Calculated properties

r²SCAN run on Al1 Nb1 W1 (space group Cmcm) finished: electron-phonon coupling strength λ = 0.303, electron mean free path λ (300 K) = 10.69 nm
PBEsol run on Al2 Ir1 Rh1 (space group Fm-3m) finished: electron-phonon coupling strength λ = 0.174, electron mean free path λ (300 K) = 56.71 nm
r²SCAN run on Ca2 Ga1 Ge1 (space group Amm2) finished: electron-phonon coupling strength λ = 0.189, electron mean free path λ (300 K) = 10.41 nm
r²SCAN run on Nb1 Ta1 W2 (space group Imm2) finished: electron-phonon coupling strength λ = 0.337, electron mean free path λ (300 K) = 11.76 nm
r²SCAN run on C3 Hf4 O1 (space group Cmmm) finished: electron-phonon coupling strength λ = 0.394, electron mean free path λ (300 K) = 10.10 nm
r²SCAN run on Ga1 In2 N1 Sb2 (space group P3m1), -1.5% biaxial strain in the (11-20) plane (remark: doubtful) finished: electron-phonon coupling strength λ = 0.406, electron mean free path λ (300 K) = 5.237 nm
r²SCAN run on Ru2IrNi2Al5 (space group P4mm), -1.5% uniaxial strain along [100] finished: electron-phonon coupling strength λ = 0.255, electron mean free path λ (300 K) = 13.86 nm
r²SCAN run on Al2 Mo1 W1 (space group Pm) finished: electron-phonon coupling strength λ = 0.465, electron mean free path λ (300 K) = 5.929 nm
r²SCAN run on Al2 Ga1 Ti3 (space group Cmmm) finished: electron-phonon coupling strength λ = 0.366, electron mean free path λ (300 K) = 6.099 nm
r²SCAN run on C54 titanium disilicide, +1% biaxial strain in the (010) plane finished: electron-phonon coupling strength λ = 0.308, electron mean free path λ (300 K) = 11.39 nm
r²SCAN run on Cu1 Ru7 (space group Cmm2) finished: electron-phonon coupling strength λ = 0.557, electron mean free path λ (300 K) = 3.156 nm
r²SCAN run on Hf1 N1 Zr1 (space group Pmn21) finished: electron-phonon coupling strength λ = 0.488, electron mean free path λ (300 K) = 4.994 nm
r²SCAN run on Cu4 Ir1 Ta1 (space group F-43m) (remark: doubtful) finished: electron-phonon coupling strength λ = 0.104, electron mean free path λ (300 K) = 15.83 nm
r²SCAN run on C1 N3 Zr4 (space group Pm) finished: electron-phonon coupling strength λ = 0.651, electron mean free path λ (300 K) = 2.949 nm
r²SCAN run on In1 La1 Sr1 Zn1 (space group F-43m) finished: electron-phonon coupling strength λ = 0.425, electron mean free path λ (300 K) = 7.095 nm
PBEsol run on Ni1 Y1 (space group Pm-3m) (remark: doubtful: two programs disagree under PBEsol) finished: electron-phonon coupling strength λ = 0.303